DFT results

Within DFT-r2SCAN, S(O) (site 1 of 3) in Ba2YCu3O8 (#123) (6.25% S-doped) is found to have a density of states within about 0.4 eV of the Fermi level of 0.484 states/eV per atom.